Computed values

Calculations on solid La(C13H23)3 (C13H23 has SMILES C=C(C=C([CH2-])C(C)(C)C)C(C)(C)C) (molecular crystal, space group P-1, 2 formula units per primitive cell) with r²SCAN+rVV10//rev-vdW-DF2 (remark: the same calculation in rev-vdW-DF2 missed its lab check on differences between like compounds) yield an E_sub (no ZPE or thermal corrections) of 176.5 kJ/mol and a latent heat of sublimation at 298 K, estimated by subtracting 2RT from the static energy of 171.5 kJ/mol.
Calculations on an O atom (bonded to 3 In; 2.72 Å from the defect) at an O vacancy (charge +2; the missing O was bonded to 4 In; nearest metals In at 2.1 Å, In at 2.5 Å, In at 2.6 Å, In at 2.7 Å and Zn at 3.6 Å) in amorphous In-Ga-Zn-O (In:Ga:Zn = 2:1:1) with r²SCAN (remark: not checked against measurements; a learned potential made the glass; without the cell's charged background, about 0.2 eV higher per unit of positive charge; with the core hole its sign may differ) yield an O 1s XPS binding energy shift (initial-state approximation) referenced to the mean of all O sites in the defect-free film of 0.17 eV and an initial-state contribution to the O 1s binding energy shift, referenced to the same atom with no defect present of 0.53 eV.
Calculations on an O atom (bonded to 2 In and 2 Zn; to 2 In and 1 Zn without the defect; 3.17 Å from the defect) at interstitial H (charge +1; as a hydroxyl; nearest metals In at 2.6 Å, Zn at 2.7 Å, Zn at 2.7 Å, Zn at 2.7 Å and Ga at 3.3 Å) in amorphous InGaZnO4 of low density (5.24 g/cm³) with LAK on r²SCAN geometries (remark: such values missed their lab check; a learned potential made the glass) yield a ¹⁷O quadrupole coupling C_Q (eQV_zz/h) of -2.48 MHz.
With ωB97M-V//ωB97X-D3(BJ), we obtain for the gas-phase dissociative ionization e⁻ + MgCl(OiPr) → MgCl⁺ + OiPr + 2 e⁻ (remark: not checked against measurements) a minimum energy thermochemically required for the reaction at 0 K of 11.74 eV.
Calculations on silver at the coincidence-lattice interface between Cu(111) and the Al-terminated (0001) face of wurtzite-structure AlN (solute at the most compressed of the Cu sites, 0.72 nm² of interface per solute, matching 13:9 surface unit cells, rotated 13.9°, AlN at -2.2% and -2.2% strain) with r²SCAN (remark: not checked against measurements; an idealized interface, with no sites tried inside the AlN) yield a solute binding energy relative to a substitutional site in bulk Cu, negative if bound of 0.03 eV.
Calculations on As_Al in α-aluminum(III) oxide (R-3c, no. 167) (defect charge -3, electron spin 1/2, point symmetry ~C1) with DD-PBE0 on HSE06 geometries (remark: this charge is never the stable one) yield a summed spin population Σρ(Al) of 0.08 electrons, a summed spin population Σρ(As) of 0.54 electrons and a summed spin population Σρ(O) of 0.39 electrons.
With ωB97M-V/SMD//B3LYP-D4, we obtain for the transition state in the aqueous cleavage of the Ga-O bond of Ga(OH)2(H2O)-OSn(OH)3 (a cluster model of an oxide of In, Ga, Zn or Sn, such as IGZO or ITO) by acid hydrolysis with H3O⁺ (3 further explicit waters, etchant at 1 mol/L, hydrolysis; at this point: Ga-O breaks) a Ga-O Wiberg bond order (bond to the leaving group) of 0.13, an intrinsic atomic orbital partial charge on the central gallium atom of 1.41 e and an intrinsic atomic orbital (IAO) charge of the departing oxygen of -0.87 e.
Calculations on the removal of one surface atom as Ru(g) on initially bare Ru(10-10), after adsorbing 1.1 O per nm² (0.92 nm² cell) with r²SCAN+rVV10 (remark: not checked against measurements; an upper bound; its electronic state is in doubt; r2SCAN+rVV10's magnetism here may be an artefact) yield a ΔE_rem (minimum over sites found, any ligands supplied by the surface) of 7.98 eV.